When ZnSbO2Br (space group P4mm, tetragonal) (orbitals: Br O Sb Zn) is calculated with r2SCAN+D4, the Zn-s character of the states at the Fermi energy in an isolated layer is 0.0 % and the Zn d contribution to the monolayer DOS at the Fermi level is 1 %.